Simulation summary

r2SCAN gives Sc3Ir2Co (P-3m1) (remark: doubtful: the average over energy may be far from the value at the Fermi level itself, and can even change the other way) a near-EF spin polarization of 13.62 %.
HSE06 predicts that the (110) surface plane of CoNiCu3Al5 (P4mm, No. 99) (4.1 Å film) (remark: doubtful) has a near-EF spin polarization of -10.76 %.
r2SCAN gives the (110) surface of MnFe2Co (Pmm2) (5.7 Å film) (remark: doubtful) a near-EF spin polarization of -54.76 %.
r2SCAN predicts that a Ti_Ca center in Ca2RhIn3 (R-3m, No. 166) (1 in 8) has a near-EF spin polarization of 11.71 %.
r²SCAN+rVV10 predicts that a Mn_Zr center in Zr4Co7Ge6 (Im-3m, No. 229) (12.5% Mn) has a near-EF spin polarization of 20.35 % and a maximum site-projected spin moment of 3.981 μB.
r2SCAN predicts that a Fe_Mo center in WMo2Cr (P4/mmm, No. 123) (1 in 16) has a near-EF spin polarization of 13.09 % and a maximum site-projected spin moment of 2.869 μB.
LDA predicts that a (0001) slab of Pd3Ni (about 9 Å thick, with Pt for the outermost Pd) has a near-EF spin polarization of -57.50 % and a maximum site-projected spin moment of 0.911 μB.
PBEsol predicts that Ti5Co3Al2 (P4/mmm, No. 123) has a near-EF spin polarization of 14.57 % and a maximum site-projected spin moment of 0.538 μB.